r2SCAN on r2SCAN+rVV10 geometries gives a Zr atom (bonded to 4 Cl, and to 2 O of the surface) of intact adsorbed ZrCl4 on surface-hydroxylated m-HfO2(-111) (2.3 OH_t and 2.3 OH_br per nm²) (coverage 0.76 per nm²) (remark: at best metastable, as a reacted form is lower; a bond of the surface opens) a Bader charge of Zr (ground state) of 2.48 e, a Bader charge of Zr (with the core hole, counting its charge) of 2.42 e and an adsorbate's gain of Bader electrons with the core hole (which overstates the charge transfer) of 0.47.

r2SCAN meta-GGA gives Ge on Zr's site next to a vacancy of O in monoclinic ZrO2 (space group P21/c) (charge +2, on the O site with 3 Zr at 2.05 to 2.16 Å, atom: Zr with 6 O at 2.03 to 2.24 Å, 2.2 Å from the defect) a Bader charge of Zr (ground state) of 2.63 e and a change in the Bader charge of Zr (from the perfect crystal) of -0.04 e.

r2SCAN meta-GGA gives a defect pair of interstitial H and a F atom occupying an O lattice site (H_{i}–F_{O}) in HfZrO4 (space group Pc, #7) (polar orthorhombic phase, Hf and Zr in alternate (001) planes, charge -2, on the O site with 2 Zr at 2.04 to 2.16 Å and 1 Hf at 2.13 Å) a Bader charge of Zr (one atom 1.8 Å from the defect's centre) of 2.06 e, a Bader charge of O (one atom 2.2 Å from the defect's centre) of -1.32 e, a Bader charge of O (one atom 2.5 Å from the defect's centre) of -1.33 e, a Bader charge of Zr (one atom 2.6 Å from the defect's centre) of 2.66 e, a Bader charge of O (one atom 2.6 Å from the defect's centre) of -1.33 e and a Bader charge of Hf (one atom 2.7 Å from the defect's centre) of 2.67 e.